Calculated properties

| Compound | System | Theory | Remark | Areal number density of film Zr to electrode Ru contacts [per nm²] | min. contact length (film Zr to electrode Ru) [Å] | Average Zr(film)–Ru(electrode) contact distance [Å] | Areal number density of film Hf to electrode Ru contacts [per nm²] | min. contact length (film Hf to electrode Ru) [Å] | Average Hf(film)–Ru(electrode) contact distance [Å] |
|---|---|---|---|---|---|---|---|---|---|
| a shorted capacitor of polar (Pca21) Hf0.5Zr0.5O2 (001) between RuAl(110) electrodes | 8 cation planes thick, ordered alloy, CsCl-type RuAl strained to fit the film, abrupt single-domain model, polarization counted from cubic fluorite, with 1 O removed for each outermost cation at its top interface, polarized toward the top interface, at the interface that the polarization points toward | r2SCAN+rVV10 | not checked against measurements; the film reconstructed here | 8.8 | 2.48 | 2.95 | 7.6 | 2.54 | 2.82 |